{"compound": "C14H22N8O12", "space_group": "P-1, triclinic", "method": "r²SCAN+rVV10", "electron effective mass [m₀]": 8.40}
{"compound": "Hf4C2SbTe", "space_group": "P-6m2, hexagonal", "method": "r2SCAN meta-GGA", "interband ε_2 at 3 eV": 10, "interband ε_2 at 5 eV": 11}
{"compound": "Na2Pa2O5Cl2", "space_group": "I4/mmm", "method": "r2SCAN meta-GGA", "n-type DOS effective mass [m₀]": 7.7, "N_c at 300 K [cm^-3]": 5.3e+20, "energy separation to the next conduction band [eV]": 0.07, "hole effective mass m_p* [m₀]": 0.97, "effective hole mass for density of states calculations [m₀]": 3.1, "valence band effective density of states N_v at 300 K [cm^-3]": 1.3e+20}
{"compound": "zirconium(IV) telluride", "space_group": "C2/m, monoclinic", "method": "r²SCAN+rVV10", "Zr 4d orbital occupancy per atom": 2.9, "Te 5s orbital occupancy per atom": 1.8, "centroid of the occupied Te 5s PDOS (E_F = 0) [eV]": -11.19, "Te 5p orbital occupancy per atom": 4.4, "centroid of the occupied Te 5p PDOS (E_F = 0) [eV]": -2.78}
{"compound": "AuCr4V5", "space_group": "P4/mmm, tetragonal", "method": "r2SCAN meta-GGA", "absorptive part ε_2 of the interband dielectric function averaged from 800 to 2500 nm": 38}
{"compound": "BaFe2Nb2P6O24", "space_group": "P2_1/c, monoclinic", "method": "r²SCAN+U", "electric field gradient V_zz at Ba [×10²¹ V/m²]": -26.3, "Ba quadrupolar asymmetry parameter η_Q": 0.03, "Ba NQCC (absolute value) [MHz]": 150, "highest-frequency Ba NQR line [MHz]": 75.0, "electric field gradient V_zz at Fe [×10²¹ V/m²]": -0.55, "Fe quadrupolar asymmetry parameter η_Q": 0.70}
{"compound": "SnInTi6", "space_group": "Amm2, orthorhombic", "method": "r2SCAN meta-GGA", "electric field gradient V_zz at In [×10²¹ V/m²]": 1.09, "In quadrupolar asymmetry parameter η_Q": 0.08, "In NQCC (absolute value) [MHz]": 20.4, "highest-frequency In NQR line [MHz]": 3.40, "electric field gradient V_zz at Sn [×10²¹ V/m²]": 2.21, "Sn quadrupolar asymmetry parameter η_Q": 0.47}
{"compound": "C10H4Br2O3", "space_group": "P21/c", "method": "r²SCAN+rVV10", "C 2p orbital occupancy per atom": 2.5, "occupied C 2p band center relative to the valence band maximum [eV]": -5.24, "H 1s orbital occupancy per atom": 0.7, "occupied H 1s band center relative to the valence band maximum [eV]": -6.05, "O 2p orbital occupancy per atom": 4.3, "occupied O 2p band center relative to the valence band maximum [eV]": -3.92}
{"compound": "ZrPd2Cu", "space_group": "I4/mmm", "method": "r2SCAN meta-GGA", "compression modulus [GPa]": 172}
{"compound": "antifluorite dipotassium selenide", "method": "r²SCAN+rVV10", "energy spacing of the two uppermost valence bands [eV]": 0.00}
{"compound": "ZrPu2K3S6", "space_group": "C2/m, monoclinic", "method": "r²SCAN+rVV10", "calculated insulating-spin bandgap [eV]": 2.74}
{"compound": "Sn2Pd9Sb", "space_group": "P4/mmm, tetragonal", "method": "r2SCAN meta-GGA", "abs. cross section per particle volume (small sphere in water, 400–700 nm) [μm²/μm³]": 13, "abs. cross section per particle volume (small sphere in water, 700–1350 nm) [μm²/μm³]": 2.6}